Calculated properties

crystal  space group  case  functional  result
SiAsS  P-1, No. 2  2D sheet, 4-layer stack  r2SCAN+D3(BJ)  hole mass (harmonic mean over directions) 1.755 m_e
Na4TlI5  Immm  -  PBEsol+D3  hole mass (harmonic mean over directions) 0.676 m_e
Cd3MgSTe3  R3m, No. 160  -  DFT (r2SCAN)  hole mass (harmonic mean over directions) 0.273 m_e
ordered AuBr0.5I0.5  P42cm, No. 101  -  rVV10  hole mass (harmonic mean over directions) 0.586 m_e; shear modulus (Hill average) 7.07 GPa; Young's modulus (Hill average) 19.07 GPa; elastic constant C11 28.63 GPa; elastic constant C12 16.09 GPa